Ca3Ir3Ge8 (space group C2/m) was studied in r2SCAN, where its states at Fermi level with spin-orbit coupling equals 0.30 per eV per atom. orthorhombic Pd8Al2Sb (space group Imm2, #44) was studied in r2SCAN, where its states at Fermi level with spin-orbit coupling equals 0.42 per eV per atom. Within r2SCAN, tetragonal Rb2TlCu2F7 (space group I4/mmm, #139) is found to have a states at Fermi level with spin-orbit coupling of 0.16 per eV per atom. Within r2SCAN+rVV10, triclinic AgTaTe4 (space group P-1, #2) is found to have a states at Fermi level with spin-orbit coupling of 0.18 per eV per atom. Within r2SCAN, HfGe (space group Fm-3m) is found to have a states at Fermi level with spin-orbit coupling of 0.22 per eV per atom. orthorhombic Ba4AgAu3 (space group Pmm2, #25) was studied in r2SCAN, where its states at Fermi level with spin-orbit coupling equals 0.73 per eV per atom. Within r2SCAN, rhombohedral Zr3TaFe8 (space group R3m, #160) is found to have a states at Fermi level with spin-orbit coupling of 0.59 per eV per atom and a cohesive energy with spin-orbit coupling of 5.25 eV/atom. Within r2SCAN, tetragonal MnAu6Al (space group I4/mmm, #139) is found to have a states at Fermi level with spin-orbit coupling of 0.28 per eV per atom.